With DFT-r2SCAN, we obtain for the (001) CuAu-ordered Ga0.5Al0.5N surface (terminated by half a layer of Ga over N) a calculated surface band gap of 1.71 eV.
Calculations on the (100) BaF4Mn surface (Cmc21) (terminated by half a layer of BaF4Mn over BaF4Mn) with r2SCAN+U yield a calculated surface band gap of 3.70 eV.
Calculations on the (01-15) BaNi2O8V2 surface (R-3) (terminated by O over 2 O) with r2SCAN+U yield a calculated surface band gap of 2.81 eV.
With DFT-r2SCAN, we obtain for the (010) F2INaO2 surface (Cmcm) (terminated by 2 O over IF2) a calculated surface band gap of 4.49 eV.